First-principles data

According to PET-MAD-S 1.6 (machine-learned potential), a Sc-on-Ta substitution in Zr-Ta compound ZrTa₄ (I4/m) (1 in 20) has a substitution energy E_sub of 0.30 eV. According to r2SCAN+SOC, a Cd-on-Mg substitution (site 1 of 4) in Mg-In-Al compound Mg₉In₂Al (P4/mmm) (1 in 36) (remark: doubtful: it includes the strain energy of another functional's geometry) has a substitution energy E_sub of -0.07 eV. According to vdW-DF3-opt1, an As-on-N substitution in ordered Ti₂Sn₀.₅Si₀.₅N (P6̄m2) (1 in 8) (remark: doubtful: it includes the strain energy of another functional's geometry) has a substitution energy E_sub of 4.50 eV. At the optB88-vdW level, a W-on-Sn substitution in Co2Si-type Pd₂Sn (1 in 8) (remark: doubtful: it includes the strain energy of another functional's geometry) shows a substitution energy E_sub of 2.63 eV.